First-principles data

We ran DFT-LDA on Ga substituting for Mg in MgO (Fm-3m) (1 in 16) and found that its substitutional energy is 4.9 eV.

When a Si dopant on an As site in Pt2BaAs2 (I4/mmm, No. 139) (sublattice concentration 1/10) is calculated with r²SCAN, the substitutional energy is -0.1 eV.

We ran AM05 on Sc substituting for Zr in Zr2Pd9Ge (P4/mmm) (1 in 4) (remark: doubtful: it includes the strain energy of another functional's geometry) and found that its substitutional energy is -0.2 eV.

When a Sb dopant on a Pt site in PtBaK2O4 (I-4m2, No. 119) (sublattice concentration 1/4) is calculated with TM (remark: doubtful: it includes the strain energy of another functional's geometry), the substitutional energy is -3.4 eV.

When Cr substituting for Fe in D019 Fe3Sn (P63/mmc) (1 in 18) is calculated with r²SCAN+rVV10 (remark: doubtful: it includes the strain energy of another functional's geometry), the substitutional energy is 0.8 eV.

When an In dopant on a Ti site in TiS (P6_3/mmc, No. 194) (sublattice concentration 1/18) is calculated with PET-OMat-S (machine-learned potential), the substitutional energy is 4.3 eV.

When a Mg dopant on a Ca site in AlAu2Ca (R-3m, No. 166) (sublattice concentration 1/8) is calculated with r²SCAN, the substitutional energy is 1.4 eV.

When a Tl dopant on a Pb site in PbCsCl2Br (Cmmm, No. 65) (sublattice concentration 1/6) is calculated with r²SCAN, the substitutional energy is 1.4 eV.